Computed values

## BiSbSeTe2, sheet
PBE results
remark: doubtful
ionization potential (IP): 5.09 eV

## BiSbS3, sheet
r²SCAN results
ionization potential (IP): 6.11 eV

## ordered Ga0.8Al0.2Sb(100) surface [No. 44], slab thickness = 8.7 Å
HSE06 results
ionization potential (IP): 5.00 eV

## m-zirconium dioxide(001) surface, slab thickness = 10.4 Å
LDA results
ionization potential (IP): 7.36 eV

## ordered In0.5Ga0.5Se [No. 164], sheet, number of layers: 1
LDA results
remark: doubtful
ionization potential (IP): 6.26 eV

## In3GaSe4, sheet
PBEsol results
remark: doubtful
ionization potential (IP): 6.02 eV

## Mg2CdZnO4(110) surface [No. 99], slab thickness = 8.9 Å
HSE06@PBE results
ionization potential (IP): 6.10 eV

## GaAl2P3 [Cc], (010) surface, 5.8 Å film
HSE06@PBE results
ionization potential (IP): 6.02 eV

## hexagonal lutetia(0001) surface, slab thickness = 17.2 Å
PBE results
ionization potential (IP): 6.40 eV

## WMoSeSTe2, sheet
revPBE results
remark: doubtful
ionization potential (IP): 5.42 eV

## BiSbBr6, sheet
HSE06 results
ionization potential (IP): 7.47 eV

## ZrSiN2F2, (010) film, roughly 7 angstroms thick, using the ordered phase's crystallographic axes, outermost fluorine atoms replaced by bromine
PBEsol results
ionization potential (IP): 5.80 eV

## TiSiO4 [Imm2], (110) surface, 4.9 Å film
PBEsol results
ionization potential (IP): 6.19 eV

## SnSSe [No. 12], sheet, number of layers: 1
PBEsol+D3(BJ) results
ionization potential (IP): 6.17 eV

## SiH [P-3m1], sheet, 1 layer
r2SCAN+D3(BJ) results
ionization potential (IP): 5.28 eV

## Sn3S2Se4 [No. 12], sheet, 2-layer-thick film
HSE06@PBE results
ionization potential (IP): 6.55 eV